First-principles data

Within r2SCAN meta-GGA, InHgBi2P2 [Pm, #6] (on the lattice of InHgBi2As2) is found to have a mean distance to the nearest neighbour of 2.827 Å and a mean distance from the P site to its 6 nearest neighbours of 2.878 Å.